DFT results

DFT-LDA predicts that cubic gallium(III) phosphide (on the lattice of AlP) has a mean electronic relative permittivity of 10.81, a long-wavelength refractive index (mean over directions) of 3.287 and a birefringence (extraordinary less ordinary index) of 0.000. In the lab, unstrained GaP (F-43m) shows an electronic permittivity of 9.1 (optical dielectric constant) and a refractive index of 3.2 (optical region).

CHGNet 0.3.0 (machine-learned potential) gives Sc$_{2}$O$_{2}$Se (I4/mmm) a volume of 14.8 Å³/atom.

r2SCAN meta-GGA gives LaBaNaTeO$_{6}$ (F$\bar{4}$3m) a density of 6.352 g/cm³, a mean distance to the nearest neighbour of 2.134 Å, a lattice constant a of 8.177 Å and a mean distance from the Na site to its 6 nearest neighbours of 2.178 Å.

r2SCAN meta-GGA gives InSc$_{2}$N$_{3}$ (Immm) (remark: doubtful) a hole mass (harmonic mean over directions) of 0.592 m_e.

PET-OMat-S (machine-learned potential) gives GaIn$_{2}$AsSb$_{2}$ (Imm2) a shear modulus (Hill average) of 22.61 GPa, a Young's modulus (Hill average) of 57.57 GPa, a Poisson's ratio (Hill average) of 0.273, a Vickers hardness (empirical estimate) of 3.414 GPa, a longitudinal speed of sound in a polycrystal of 3.677 km/s and a transverse speed of sound in a polycrystal of 2.055 km/s.

GGA-PBEsol predicts that In$_{3}$Ag$_{6}$Au$_{5}$ (P3m1) (-0.75% biaxial strain in the (0001) plane) has a volume of 17.9 Å³/atom.

GGA-PBEsol gives Li$_{2}$S (lithium sulphide) (Pn$\bar{3}$m) a mean electron effective mass of 0.41 m_e.

GFN1-xTB (tight binding) predicts that InGa2P3 (P3m1) (-2.4% biaxial strain in the (11-20) plane) has an energy relative to the unstrained cell of 12.03 meV/atom and a mean in-plane stress, positive in tension of -3.471 GPa.